First-principles data

* orthorhombic potassium monophosphide (100) (No. 19), slab thickness = 9.0 Å: PBEsol+D3(BJ) ionization potential 2.53 eV
* BaPdS2 (Cmcm), (110) surface, 5.7 Å film: mTASK ionization potential 2.97 eV